{"formula": "Se4SnTi", "case": "atomically thin sheet, strained +4% along both in-plane axes", "xc": "GGA-PBE", "electron work function [eV]": 5.98}